Calculated properties

We ran DFT (r2SCAN) on IrAu2Zn8 (space group Immm) and found that its Fermi-level DOS projected onto Ir 5d orbitals (per eV per Ir atom) is 0.40, its Fermi-level DOS projected onto Au 5d orbitals (per eV per Au atom) is 0.043 and its Fermi-level DOS projected onto Zn 3d orbitals (per eV per Zn atom) is 0.006.
We ran DFT (r2SCAN) on Ca2PtAs2 (space group C2/m) and found that its Fermi-level DOS projected onto Ca 3d orbitals (per eV per Ca atom) is 0.22, its Fermi-level DOS projected onto Pt 5d orbitals (per eV per Pt atom) is 0.15, its Fermi-level DOS projected onto As 4s orbitals (per eV per As atom) is 0.032 and its Fermi-level DOS projected onto As 4p orbitals (per eV per As atom) is 0.31.